Calculated properties

DD-r2SCANH with spin-orbit coupling run on defect chalcopyrite HgGa2Te4 (space group I-4) finished: smallest vertical gap relative to the band gap Eg, both from DD-r2SCANH = 0.00 eV